First-principles data

formula & space group & case & method & remark & result \\
\hline
Ni2PdCo3 & P-6m2 & (11-20) surface, 5.1 Å film & vdW-DF2 & doubtful & spin polarisation near the Fermi level -80.13 % \\
V2Se3 & Cm & (010) surface, 5.2 Å film & r2SCAN & - & spin polarisation near the Fermi level 26.62 %; highest spin magnetic moment among all atomic sites 2.098 μ_B \\
MnNi2Ga3 & P4/mmm & (110) surface, 7.7 Å film & PBEsol & - & spin polarisation near the Fermi level -8.64 %; highest spin magnetic moment among all atomic sites 3.184 μ_B \\
Co2NbTe3 & P2_1/m & 2D sheet, 2 layers & LDA & doubtful: differences from other cells or methods may come from unequal k-meshes, smearings or other settings & spin polarisation near the Fermi level -42.01 % \\
PdEuGe3 & I4mm & (100) surface, 8.9 Å film & r2SCAN & doubtful & spin polarisation near the Fermi level 55.58 % \\
GdCu2Si2 & I4/mmm & (100) surface, 7.9 Å film & r2SCAN & - & spin polarisation near the Fermi level 27.45 %; highest spin magnetic moment among all atomic sites 6.941 μ_B \\
rutile-type RuO2 & - & Mn_Ru defect, 1 in 8 & r2SCAN & - & spin polarisation near the Fermi level 10.09 %; highest spin magnetic moment among all atomic sites 2.680 μ_B \\
Na2RuF6 & P-31m & - & r2SCAN & - & spin polarisation near the Fermi level -100 %; highest spin magnetic moment among all atomic sites 1.330 μ_B \\
SnCrO2 & P6_3/mmc & - & vdW-DF2 & - & spin polarisation near the Fermi level 28.89 %; highest spin magnetic moment among all atomic sites 2.793 μ_B \\
PtCo & - & slab model of the (001) surface, about 7 Å thick, with Rh for the outermost Pt & r2SCAN & - & spin polarisation near the Fermi level -66.60 %; highest spin magnetic moment among all atomic sites 2.076 μ_B \\
Cs2IrClBr5 & I4mm & - & LDA & doubtful: the smearing may have much effect on the result & spin polarisation near the Fermi level -5.95 %; highest spin magnetic moment among all atomic sites 0.195 μ_B \\
Ag3Au12Mn & P4/mmm & - & OFR2 & - & spin polarisation near the Fermi level -8.72 %; highest spin magnetic moment among all atomic sites 4.198 μ_B \\
Cu3Co & P-6m2 & (11-20) surface, 7.5 Å film & r2SCAN & doubtful & spin polarisation near the Fermi level -26.64 % \\
rock-salt CrN & Fm-3m & (001) surface, 4.1 Å film & r2SCAN & not the ground state & spin polarisation near the Fermi level 97.34 % \\
Cr3N2 & R-3c & neutral V_Cr defect, 40-atom cell & r2SCAN & doubtful: the run may have ended in a false, metastable or unconverged electronic or spin state & spin polarisation near the Fermi level 44.60 %; total magnetic moment per cell 19.95 μ_B \\
AlNi2V & P4/mmm & (110) surface, 3.7 Å film & HSE06 & - & spin polarisation near the Fermi level -5.11 %; highest spin magnetic moment among all atomic sites 1.820 μ_B \\